Calculated properties

Crystal & Space group & System & Method & Result \\
\hline
InNbO4 & P2/c & at 4 GPa & CHGNet 0.3.0 (machine-learned potential) & softest optical mode frequency at q = 0 (negative if unstable) 101.7 cm⁻¹ \\
tetragonal BeCdO₂ & No. 122 & - & DFT-PBEsol & static dielectric constant 11.7 \\